| formula | space group | case | functional | remark | ionization potential [eV] |
|---|---|---|---|---|---|
| Y4N2STe2 | C2/m | (010) surface, 7.9 Å film | vdW-DF-cx | - | 4.08 |
| Ga2SeTe2 | Cc | (010) surface, 14.0 Å film | PBEsol | - | 5.11 |
| InGaP2 | P3m1 | (11-20) surface, 8.0 Å film | vdW-DF-cx | - | 5.32 |
| MgZnSe2 | Pmn21 | (100) surface, 6.1 Å film | r2SCAN+D3(BJ) | - | 6.12 |
| orthorhombic Zn2CdTe3 | Cmc21 | (100) surface plane, 13.1 Å slab | HISS | - | 6.14 |
| BaNCOI | Pnma | (001) surface, 11.8 Å film | TM | - | 5.79 |
| LaNbO4 | I41/a | (101) surface, 14.6 Å film | HSE06 | - | 6.29 |
| PbS2 | - | (010) film, about 10 Å thick, with Sn for the outermost Pb | HSE06 | - | 4.69 |
| SnGe3 | Imm2 | (110) surface, 11.9 Å film, hydrogen-capped | HSE06 | - | 4.68 |
| rhombohedral CdInSbS | R3m | (11-20) surface plane, 11.0 Å slab | PBEsol+D3(BJ) | - | 4.87 |
| cubic Tl2ReCl6 | Fm-3m | (111) surface plane, 16.9 Å slab | PBEsol | not the ground state | 5.55 |
| monoclinic Rb2CaZn2S4 | C2/m | (010) surface plane, 7.9 Å slab | PBEsol | - | 4.22 |
| ZrP2O6F2 | - | two-dimensional crystal | r2SCAN | - | 8.30 |
| perite PbBiO2Cl | - | (110) surface plane, 15.3 Å slab | r2SCAN | - | 5.56 |
| orthorhombic RbTlAu2I4 | I222 | (001) surface plane, 8.7 Å slab | r2SCAN | - | 6.10 |
| orthorhombic CaPtH4 | Immm | (100) surface plane, 9.6 Å slab | TM | - | 5.10 |
| In2AlSb3 | Imm2 | (010) surface, 6.8 Å film | vdW-DF3-opt2 | - | 4.86 |
| hexagonal Rb2NaP | P63/mmc | (10-10) surface plane, 9.1 Å slab | r2SCAN+SOC | - | 2.10 |
| rhombohedral InGa2AlO6 | R-3 | (11-20) surface plane, 7.8 Å slab | r2SCAN | - | 7.55 |
| TiNiGe | - | (110) slab, ca. 8 Å thick, in the ordered crystal's own setting | rMS-RPBEl | - | 3.96 |
| LaSbO4 | I41/a | (001) surface, 8.7 Å film | r2SCAN | - | 7.41 |
| tetragonal HgZnSe2 | I-42d | (110) surface plane, 10.4 Å slab | HSE06 | - | 6.04 |
| monoclinic In2PSb | Cm | (010) surface plane, 8.8 Å slab | HSE06 | - | 5.24 |
| trigonal InMnGaF6 | P312 | (11-20) surface plane, 5.4 Å slab | r2SCAN | - | 5.78 |